DFT results

When B on Ga's site next to interstitial F in wurtzite GaN (P63mc) (charge 0, spin 1/2, about Cs symmetry, nucleus: Ga with 4 N at 1.90 to 1.94 Å, 1.9 Å from the atom with the most spin, mean of 2 alike) is calculated with HSE06 hybrid DFT, the C_Q(⁶⁹Ga) is -21.7 MHz, the EFG asymmetry (V_xx − V_yy)/V_zz is 0.66, the spin density integrated over the atom's Voronoi cell is -0.005 electrons, the net s-electron spin within the atom's projector augmented-wave sphere is -0.004 electrons, the p-orbital spin population in the atom's PAW sphere is -0.009 electrons and the d-orbital spin population in the atom's PAW sphere is 0.005 electrons. When the C–S complex (C_{O}–S_{O}) in beta-Ga₂O₃ (C2/m, no. 12) (charge +1, spin 1/2, on the O site with 3 Ga at a mean 1.91 Å and the O site with 3 Ga at a mean 1.91 Å, about C1 symmetry, nucleus: Ga with 3 O at 1.82 to 1.88 Å and 1 C at 1.94 Å, 1.94 Å from the atom with the most spin) is calculated with HSE06 hybrid DFT (remark: this charge is never the stable one), the C_Q(⁶⁹Ga) is -31.3 MHz, the EFG asymmetry (V_xx − V_yy)/V_zz is 0.52, the spin density integrated over the atom's Voronoi cell is 0.009 electrons, the net s-electron spin within the atom's projector augmented-wave sphere is -0.002 electrons and the d-orbital spin population in the atom's PAW sphere is 0.010 electrons.